First-principles data

Crystal	Symmetry	System	Method	non-dissociative CO adsorption energy with the RPBE functional [eV]
cubic Fe7 Pt1	No. 229	(1 1 0) facet	RPBE	-1.53